AlAs4Ga2In [#38]
functional: DFT (PBEsol)
formation energy referenced to the Amm2 phases of InAl3As4 and InGa3As4: 2.855 meV/atom